First-principles data

At the r²SCAN level, ScPt7P2 (I4/mmm) shows an electrons per atom (filled shells, Sc 3d) of 1.8, a band centre from the Fermi level (filled shells, Sc 3d) of -3.56 eV, an electrons per atom (filled shells, Pt 5d) of 8.9, a band centre from the Fermi level (filled shells, Pt 5d) of -4.05 eV, an electrons per atom (filled shells, P 3p) of 3.5 and a band centre from the Fermi level (filled shells, P 3p) of -6.61 eV.
At the r²SCAN level, orthorhombic La4AuZn (Pnma) shows an electrons per atom (filled shells, Zn 3d) of 9.9 and a band centre from the Fermi level (filled shells, Zn 3d) of -7.10 eV.
According to r²SCAN, rhombohedral AgIn12Sn6 (R-3) has an electrons per atom (filled shells, Ag 4d) of 9.8, a band centre from the Fermi level (filled shells, Ag 4d) of -4.96 eV, an electrons per atom (filled shells, In 5s) of 1.4, a band centre from the Fermi level (filled shells, In 5s) of -4.52 eV, an electrons per atom (filled shells, In 5p) of 1.7 and a band centre from the Fermi level (filled shells, In 5p) of -3.80 eV.
According to r2SCAN+rVV10, monoclinic Sb2XeF12 (P2_1) has an electrons per atom (filled shells, F 2p) of 5.5 and a band centre from the valence band top (filled shells, F 2p) of -2.26 eV.